Formula & Symmetry & Case & Method & Mean distance to the nearest neighbour [Å] & Mean distance from the Hf site to its 6 nearest neighbours [Å] \\
\hline
HfTi3O8 & No. 65 & lattice fixed to that of GeTi3O8 & DFT-PBEsol & 1.922 & 2.015 \\